Calculated properties

pyrite-type MnTe2 by DFT (r2SCAN) => energy of formation -0.41 eV/atom; vs measured: formation enthalpy = -30 kcal/mol, or -0.434 eV/atom (298 K)
Be2Li5N3 [P-1, no. 2] by a learned potential, on a structure that the potential relaxed and DFT didn't => volume by a learned potential, on a structure that it relaxed and DFT didn't 8.94 Å³ per atom, formation energy by a learned potential, on a structure that it relaxed and DFT didn't -0.717 eV per atom, energy above rivals by a learned potential, on a structure that it relaxed and DFT didn't 63 meV per atom
B2SeS2 [Cm] by r2SCAN+rVV10 => density 2.17 g/cm³, cohesive energy 4.66 eV/atom
MnBaO2 [P4_12_12, no. 92] by DFT (r2SCAN) => density 5.55 g/cm³, energy above competing phases 123 meV/atom, cohesive energy 5.04 eV/atom
InYS2 [R-3m, no. 166] by HSEsol => theoretical least direct gap 2.50 eV, density 4.48 g/cm³, energy above competing phases 77 meV/atom
CrMnKF6 [F-43m, no. 216] by r2SCAN+U => volume 14.4 Å³/atom
ThNa2P2 [P-3m1, no. 164] by hybrid DFT (HSE06) => theoretical least direct gap 2.25 eV
LaCo2SbN [Cmcm] by DFT (r2SCAN) => energy of formation -0.59 eV/atom
BiSe2 [C2/m, no. 12] by hybrid DFT (HSE06) => theoretical band gap 1.24 eV
VAlN2 [P6_3/mmc, no. 194] by DFT (r2SCAN) => density 5.30 g/cm³, energy above competing phases 127 meV/atom, cohesive energy 5.83 eV/atom
ordered BaZr0.5Ti0.5S3 [P3m1, no. 156] by hybrid DFT (HSE06) => theoretical least direct gap 0.44 eV
InBr [Pm-3m] by HSEsol => energy of formation -0.64 eV/atom; vs measured: InBr (Cmcm): formation enthalpy = -173.6 kJ/mol (298 K)